Computed values

compound	space group	functional	result
TiCoPtIn	F-43m, no. 216	r2SCAN	Re εr at 633 nm wavelength 16; optical dielectric constant (imaginary part, 633 nm) 25
Ag4In3Sn2	C2/m, no. 12	r2SCAN	DOS(EF) 0.35 per eV per atom